* amorphous InGaZnO4, Ga atom (bonded to 5 O at 1.90 to 2.01 Å), defect-free, quenched sample 4: r2SCAN with semicore states (remark: such values missed their lab check; a learned potential made the glass; the sign means little, as η is near 1) quadrupole coupling C_Q of ⁷¹Ga 9.9 MHz
* amorphous mixed oxide of indium, gallium and zinc in the atomic proportions 1:3:6, Ga atom (bonded to 4 O; 3.75 Å from the defect) at an O vacancy (charge +2; the missing O was bonded to 2 In, 1 Ga and 1 Zn; nearest metals In at 2.0 Å, Zn at 2.2 Å, Ga at 2.3 Å, In at 2.7 Å and Zn at 3.3 Å): HSE06 on r2SCAN geometries (remark: such values missed their lab check; a learned potential made the glass; includes a lasting rearrangement of the glass) quadrupole coupling C_Q of ⁷¹Ga 13.8 MHz
* amorphous InGaO_x (In/Ga = 1/5), Ga atom (bonded to 5 O; 3.81 Å from the defect) at interstitial H (charge -1; as a hydroxyl; nearest metals Ga at 2.6 Å, Ga at 2.6 Å, Ga at 2.7 Å, Ga at 2.8 Å and Ga at 2.8 Å): DFT (r2SCAN) (remark: such values missed their lab check; a learned potential made the glass; metals trap two of the electrons, and in HSE06 such forms are almost never as stable as charge +1; includes a lasting rearrangement of the glass) quadrupole coupling C_Q of ⁷¹Ga 12.3 MHz, field-gradient asymmetry η 0.84
* amorphous mixed oxide of indium, gallium and zinc in the atomic proportions 1:1:4, Ga atom (bonded to 4 O at 1.82 to 1.87 Å) (the highest in coupling of 3 such), pristine, quenched model 2: r2SCAN with semicore states (remark: such values missed their lab check; a learned potential made the glass) quadrupole coupling C_Q of ⁷¹Ga 18.3 MHz
* amorphous mixed oxide of indium, gallium and zinc in the atomic proportions 2:1:1, Ga atom (bonded to 4 O; 3.97 Å from the defect) at an O vacancy holding one H (charge +1; as H on metal; the missing O was bonded to 2 In and 1 Ga; nearest metals In at 2.1 Å, In at 2.1 Å, Ga at 2.8 Å, Zn at 3.7 Å and Ga at 3.9 Å): LAK on r2SCAN geometries (remark: such values missed their lab check; a learned potential made the glass; includes a lasting rearrangement of the glass) quadrupole coupling C_Q of ⁷¹Ga 26.1 MHz
* amorphous InGaO_x (In/Ga = 1/1), Ga atom (neighbours O at 1.79, 1.83, 1.92, 1.99 and 2.12 Å; nearest metal Ga at 2.88 Å; 2.44 Å from the defect) at interstitial H (charge +1; as a hydroxyl; nearest metals Ga at 2.4 Å, In at 2.6 Å, Ga at 2.9 Å, In at 3.0 Å and In at 3.2 Å): DFT (r2SCAN) (remark: such values missed their lab check; a learned potential made the glass) quadrupole coupling C_Q of ⁷¹Ga -29.8 MHz, field-gradient asymmetry η 0.18
* amorphous mixed oxide of indium, gallium and zinc in the atomic proportions 1:3:2, Ga atom (neighbours O at 1.82, 1.83 and 1.83 Å; H at 1.69 Å; nearest metal Zn at 2.98 Å; 1.69 Å from the defect) at an O vacancy holding two H (charge +2; as one H on metal and a hydroxyl; the missing O was bonded to 2 In, 1 Ga and 1 Zn; nearest metals Ga at 1.7 Å, In at 2.2 Å, Zn at 2.6 Å, In at 2.7 Å and Ga at 3.7 Å): HSE06 on r2SCAN geometries (remark: such values missed their lab check; a learned potential made the glass) quadrupole coupling C_Q of ⁷¹Ga 17.2 MHz, field-gradient asymmetry η 0.32
* a-Ga2O3, Ga atom (bonded to 4 O; 3.79 Å from the defect) at an O vacancy (charge +2; the missing O was bonded to 3 Ga; nearest metals Ga at 2.2 Å, Ga at 2.3 Å, Ga at 2.7 Å, Ga at 3.3 Å and Ga at 3.8 Å): HSE06 on r2SCAN geometries (remark: such values missed their lab check; a learned potential made the glass) quadrupole coupling C_Q of ⁷¹Ga 31.4 MHz
* amorphous mixed oxide of indium, gallium and zinc in the atomic proportions 2:2:1, Ga atom (bonded to 4 O; 3.86 Å from the defect) at interstitial H (charge -1; as a hydroxyl; nearest metals Ga at 2.4 Å, In at 2.6 Å, In at 2.7 Å, In at 3.2 Å and In at 3.2 Å): HSE06 on r2SCAN geometries (remark: such values missed their lab check; a learned potential made the glass; metals trap two of the electrons, and in HSE06 such forms are almost never as stable as charge +1; includes a lasting rearrangement of the glass) quadrupole coupling C_Q of ⁷¹Ga -16.2 MHz
* amorphous GaZnO_x (Ga/Zn = 2/1), Ga atom (bonded to 4 O; 3.98 Å from the defect) at interstitial H (charge +1; as a hydroxyl; nearest metals Ga at 2.2 Å, Ga at 2.3 Å, Ga at 2.6 Å, Ga at 2.8 Å and Ga at 3.4 Å): HSE06 on r2SCAN geometries (remark: such values missed their lab check; a learned potential made the glass) quadrupole coupling C_Q of ⁷¹Ga -11.2 MHz
* amorphous In-Ga-Zn oxide (In:Ga:Zn = 5:1:6), Ga atom (bonded to 5 O; to 4 O without the defect; 3.81 Å from the defect) at an O vacancy holding two H (charge 0; as two H on metals; the missing O was bonded to 2 In and 1 Ga; nearest metals Ga at 1.8 Å, In at 2.1 Å, Zn at 3.0 Å, In at 3.2 Å and Zn at 3.4 Å): DFT (r2SCAN) (remark: such values missed their lab check; a learned potential made the glass; includes a lasting rearrangement of the glass; the sign means little, as η is near 1) quadrupole coupling C_Q of ⁷¹Ga -6.7 MHz, field-gradient asymmetry η 0.97
* amorphous mixed oxide of indium, gallium and zinc in the atomic proportions 4:2:3, Ga atom (bonded to 4 O; 3.72 Å from the defect) at interstitial H (charge +1; as a hydroxyl; nearest metals Zn at 2.3 Å, Zn at 2.4 Å, In at 2.7 Å, In at 2.8 Å and Ga at 2.9 Å): HSE06 on r2SCAN geometries (remark: such values missed their lab check; a learned potential made the glass; the structure isn't a minimum in HSE06; includes a lasting rearrangement of the glass) quadrupole coupling C_Q of ⁷¹Ga -9.9 MHz
* amorphous mixed oxide of indium, gallium and zinc in the atomic proportions 2:1:3, Ga atom (bonded to 4 O; to 5 O without the defect; 3.86 Å from the defect) at interstitial H (charge +1; as a hydroxyl; nearest metals Zn at 2.4 Å, Zn at 2.4 Å, In at 2.7 Å, In at 2.8 Å and In at 2.8 Å): LAK on r2SCAN geometries (remark: such values missed their lab check; a learned potential made the glass) quadrupole coupling C_Q of ⁷¹Ga -10.8 MHz
* amorphous GaZnO_x (Ga/Zn = 1/5), Ga atom (bonded to 4 O at 1.79 to 1.86 Å), pristine, quenched model 1: DFT (r2SCAN) (remark: such values missed their lab check; a learned potential made the glass) quadrupole coupling C_Q of ⁷¹Ga -6.8 MHz, field-gradient asymmetry η 0.51
* amorphous GaZnO_x (Ga/Zn = 5/1), Ga atom (bonded to 5 O at 1.86 to 2.08 Å), pristine, quenched model 2: LAK on r2SCAN geometries (remark: such values missed their lab check; a learned potential made the glass) quadrupole coupling C_Q of ⁷¹Ga -17.3 MHz
* amorphous mixed oxide of indium, gallium and zinc in the atomic proportions 1:2:1, Ga atom (bonded to 4 O; 3.71 Å from the defect) at interstitial H (charge -1; as a hydroxyl; nearest metals Ga at 2.4 Å, In at 2.5 Å, Ga at 2.8 Å, Ga at 2.9 Å and In at 3.0 Å): DFT (r2SCAN) (remark: such values missed their lab check; a learned potential made the glass; it may ionize in a larger cell; metals trap two of the electrons, and in HSE06 such forms are almost never as stable as charge +1; includes a lasting rearrangement of the glass) quadrupole coupling C_Q of ⁷¹Ga 18.3 MHz, field-gradient asymmetry η 0.80